Simulation summary

MnFeCoSi in F-43m by r²SCAN → rms atomic displacement of manganese per Cartesian direction at 0 K 0.036 Å, rms atomic displacement of iron per Cartesian direction at 0 K 0.037 Å, rms atomic displacement of cobalt per Cartesian direction at 0 K 0.037 Å, rms atomic displacement of silicon per Cartesian direction at 0 K 0.045 Å
Ba2CaF8 in Cm, no. 8 by r²SCAN → rms atomic displacement of barium per Cartesian direction at 0 K 0.039 Å, rms atomic displacement of calcium per Cartesian direction at 0 K 0.052 Å, rms atomic displacement of fluorine per Cartesian direction at 0 K 0.071 Å
SrMnSbO6 in P312 by r2SCAN+U → rms atomic displacement of strontium per Cartesian direction at 0 K 0.044 Å, rms atomic displacement of manganese per Cartesian direction at 0 K 0.041 Å, rms atomic displacement of antimony per Cartesian direction at 0 K 0.035 Å, rms atomic displacement of oxygen per Cartesian direction at 0 K 0.059 Å
CaSn2O5 in P-1, no. 2 by r²SCAN → rms atomic displacement of calcium per Cartesian direction at 0 K 0.047 Å, rms atomic displacement of tin per Cartesian direction at 0 K 0.032 Å, rms atomic displacement of oxygen per Cartesian direction at 0 K 0.057 Å
PuF5 in I4/m by r2SCAN+rVV10 → rms atomic displacement of plutonium per Cartesian direction at 0 K 0.035 Å, rms atomic displacement of fluorine per Cartesian direction at 0 K 0.073 Å
Zn2Sn2SbP3 in C2 by r2SCAN+rVV10 → rms atomic displacement of zinc per Cartesian direction at 0 K 0.048 Å, rms atomic displacement of tin per Cartesian direction at 0 K 0.038 Å, rms atomic displacement of antimony per Cartesian direction at 0 K 0.038 Å, rms atomic displacement of phosphorus per Cartesian direction at 0 K 0.049 Å
Mn3CrO8 in P6_3mc, no. 186 by r2SCAN+U → rms atomic displacement of manganese per Cartesian direction at 0 K 0.035 Å, rms atomic displacement of chromium per Cartesian direction at 0 K 0.036 Å, rms atomic displacement of oxygen per Cartesian direction at 0 K 0.051 Å
Sc2VTe4 in Cm, no. 8 by r2SCAN+rVV10 → rms atomic displacement of scandium per Cartesian direction at 0 K 0.048 Å, rms atomic displacement of vanadium per Cartesian direction at 0 K 0.048 Å, rms atomic displacement of tellurium per Cartesian direction at 0 K 0.038 Å
K2Li3FeO4 in P2_1/c, no. 14 by r2SCAN+U → rms atomic displacement of potassium per Cartesian direction at 0 K 0.060 Å, rms atomic displacement of lithium per Cartesian direction at 0 K 0.080 Å, rms atomic displacement of iron per Cartesian direction at 0 K 0.040 Å, rms atomic displacement of oxygen per Cartesian direction at 0 K 0.062 Å
SrCu3Ti4O12 (strontium copper titanate) in Im-3, no. 204 by r²SCAN → rms atomic displacement of strontium per Cartesian direction at 0 K 0.035 Å, rms atomic displacement of copper per Cartesian direction at 0 K 0.040 Å, rms atomic displacement of titanium per Cartesian direction at 0 K 0.043 Å, rms atomic displacement of oxygen per Cartesian direction at 0 K 0.053 Å
BaAg2Hg2O4 in P4/nbm, no. 125 by r²SCAN → rms atomic displacement of silver per Cartesian direction at 0 K 0.049 Å, rms atomic displacement of barium per Cartesian direction at 0 K 0.040 Å, rms atomic displacement of mercury per Cartesian direction at 0 K 0.036 Å, rms atomic displacement of oxygen per Cartesian direction at 0 K 0.064 Å
BaCu2O2 in I41/amd by r²SCAN → rms atomic displacement of barium per Cartesian direction at 0 K 0.040 Å, rms atomic displacement of copper per Cartesian direction at 0 K 0.051 Å, rms atomic displacement of oxygen per Cartesian direction at 0 K 0.064 Å